DFT results

| Crystal | Symmetry | Case | Method | Remark | Result |
|---|---|---|---|---|---|
| Cu3Se2Tl | #12 | - | optPBE-vdW | doubtful: it includes the strain energy of another functional's geometry | E_f -0.19 eV/atom |
| InScYZn (1 1 0) surface | #216 | film 10.0 angstroms in thickness | DFT-PBEsol | - | electronic DOS in a window of about ±0.2 eV centered on the Fermi energy 0.967 states/eV per atom |
| AgP2ScSe6 | - | substitutional S on the Se site (S(Se)) in a sheet, 1 in every 18 substituted | DFT-HSE06 | - | E_vac − E_VBM 6.36 eV |
| BeH2 | I-42d | neutral H interstitial, 48-atom cell | r2SCAN+D4 | - | computed widest gap in the density of states around EF 2.818 eV; computed energy gap between occupied and unoccupied states 0.000 eV |
| ordered Sn0.25Ge0.5Si0.25O2 | #65 | neutral Ge vacancy (V(Ge)), relative to the pure elements, supercell of 24 atoms | DFT-r2SCAN | doubtful: it includes the strain energy of another functional's geometry | E_form 11.63 eV |
| AlAsGa2Se3 (0 1 0) surface | #8 | film 9.7 angstroms in thickness | DFT-HSE06 | - | avg. NN distance rNN 2.360 Å; distance between the top and bottom atomic planes of the slab 9.697 Å; shortest interatomic distance 2.309 Å |
| As4Ba3In2 | #12 | - | DFT-r2SCAN | - | computed E_gap 0.27 eV |
| Si2TaTi (11-20) surface | #166 | film 7.1 angstroms in thickness | BLYP | doubtful: it includes the strain energy of another functional's geometry | surface energy γ 1.38 J/m² |